At the r²SCAN+rVV10 level, the point defect Hf_{Ni} in wolframite-type NiMoO4 (P2/c) (sublattice concentration 1/4) (remark: not the ground state) shows a net spin moment of the cell of 4 μB and a largest spin moment on one atom of 1.583 μB.

According to mBEEF, the point defect C_{N} (site 1 of 9) in Bi1 N9 (P-1) (sublattice concentration 1/36) has a net spin moment of the cell of 1 μB and a largest spin moment on one atom of 0.392 μB.

At the mBJ level, the point defect N_{O} (next to 1 B and 1 P) in stillwellite-type BaBPO5 (sublattice concentration 1/15) shows a net spin moment of the cell of 1 μB and a largest spin moment on one atom of 0.601 μB.

At the PBEsol level, the point defect F_{O} (3-fold site) in Mg2 O5 W1 (Cmcm) (sublattice concentration 1/30) shows a net spin moment of the cell of 1 μB and a largest spin moment on one atom of 0.307 μB.

At the PBEsol level, the point defect Nb_{Mg} in trirutile MgBi2O6 (sublattice concentration 1/4) (remark: doubtful) shows a net spin moment of the cell of 0.137 μB and a largest spin moment on one atom of 0.035 μB.

At the r²SCAN+rVV10 level, the point defect Rb_{Ba} (site 2 of 2) in Ba3 O9 W2 (R-3m) (sublattice concentration 1/6) shows a net spin moment of the cell of 1 μB and a largest spin moment on one atom of 0.174 μB.

According to PBEsol, the point defect V_{P}^0 (site 2 of 4) in Al4 As1 P3 (Amm2) (32 atoms per supercell) (remark: doubtful) has a net spin moment of the cell of 0.333 μB and a largest spin moment on one atom of 0.031 μB.

At the LDA level, the point defect In_{Pb} in H6 K2 O6 Pb1 (R-3) (sublattice concentration 1/4) shows a net spin moment of the cell of 0.999 μB and a largest spin moment on one atom of 0.107 μB.

At the PBEsol+U level, the point defect V_{Cs}^0 in Cr1 Cs1 Te2 (R3m) (28 atoms per supercell) (remark: doubtful: the moment doesn't fit the electron count, so bands are partly filled on this k-mesh) shows a net spin moment of the cell of 20.44 μB and a largest spin moment on one atom of 3.703 μB.

At the r2SCAN level, the point defect Mn_{S}^0 in Ba1 Mn1 O8 S2 (P321) (36 atoms per supercell) shows a net spin moment of the cell of 16 μB and a largest spin moment on one atom of 4.112 μB.

According to r2SCAN, the point defect In_{Pb} (site 3 of 7) in Pb7 S1 Se4 Te2 (Fmm2) (sublattice concentration 1/14) (remark: doubtful) has a net spin moment of the cell of 0.000 μB and a largest spin moment on one atom of 0.000 μB.

At the PBEsol+D3(BJ) level, the point defect Ga_{P}^0 (next to 4 Ga) in Ga2 In1 P3 (Pmn2_1) (24 atoms per supercell) (remark: doubtful: the moment doesn't fit the electron count, so bands are partly filled on this k-mesh) shows a net spin moment of the cell of 0.777 μB and a largest spin moment on one atom of 0.094 μB.

At the AM05 level, a neutral H vacancy (next to 1 O) in K2H6CoP2O8 (C2/m) (38-atom cell) shows a net spin moment of the cell of 6.999 μB and a largest spin moment on one atom of 2.863 μB.

According to PBEsol, Nb substituting for Si (site 2 of 4) in SiO2 (P1) (5% Nb) has a net spin moment of the cell of 1 μB.

At the LDA level, a neutral Cd vacancy (site 1 of 2) in MgCd2Zn3Te6 (Cm) (36-atom cell) (remark: doubtful) shows a net spin moment of the cell of 0.010 μB.

At the LDA level, the point defect Zn_{Ga} in Al4 As2 Ga1 Sb3 (R3m) (with 25% zinc) (remark: doubtful) shows a net spin moment of the cell of 0.496 μB and a largest spin moment on one atom of 0.085 μB.

According to r²SCAN+rVV10, a neutral Co-on-La antisite in Ba2La2CoTe2O12 (R-3) (38-atom cell) has a net spin moment of the cell of 10 μB and a largest spin moment on one atom of 2.848 μB.

At the HSE06 level, the point defect Re_{Ta} in Co2 Ta1 (Fd-3m) (sublattice concentration 1/8) (remark: doubtful) shows a net spin moment of the cell of 34.98 μB.

According to AK13, a vanadium dopant on a Cd site in wurtz-stannite Cu2CdSiS4 (sublattice concentration 1/4) has a net spin moment of the cell of 2.999 μB and a largest spin moment on one atom of 2.708 μB.

According to SOGGA11, the point defect Na_{Ba} in Ba2 Ge1 O4 (I4/mmm) (sublattice concentration 1/10) has a net spin moment of the cell of 1 μB and a largest spin moment on one atom of 0.052 μB.

According to r²SCAN+rVV10, the point defect Cr_{Sn} (site 1 of 2) in S2 Sn1 (R-3m) (sublattice concentration 1/12) has a net spin moment of the cell of 2 μB and a largest spin moment on one atom of 2.856 μB.

According to rVV10, the point defect V_{O}^0 in Cl3 Mo1 O1 (P2_1/c) (40 atoms per supercell) has a net spin moment of the cell of 10 μB and a largest spin moment on one atom of 2.004 μB.

According to PBEsol, Cu substituting for Si in thortveitite (Sc2Si2O7) (C2/m) (25% Cu) (remark: doubtful: the moment doesn't fit the electron count, so bands are partly filled on this k-mesh) has a net spin moment of the cell of 2.5 μB and a largest spin moment on one atom of 0.877 μB.

At the PBEsol level, the point defect W_{In} in zincblende InAs (sublattice concentration 1/16) (remark: doubtful) shows a net spin moment of the cell of 1.074 μB and a largest spin moment on one atom of 0.542 μB.